Calculated properties

trigonal ZnIrF$_{6}$ (space group P$\bar{3}$1c) by DFT-LDA => net spin moment 0.1 μB/atom